Simulation summary

At the MS-PBEl level, cubic cesium lithium yttrium iodide (Cs<sub>2</sub>LiYI<sub>6</sub>) (Fm-3m) (+2% [110] uniaxial strain, lateral dimensions fixed) shows an energy relative to the unstrained cell of 1.185 meV/atom and a uniaxial stress, positive in tension of 0.361 GPa.